Calculated properties

With DFT-LDA, we obtain for an As_{Ge} center (next to 3 Ge and 1 Sn) in tin germanide SnGe2 [P3m1] (on 1 of 16 sublattice sites) a D(E) averaged from about 0.4 eV below to about 0.4 eV above EF of 0.132 states/eV per atom.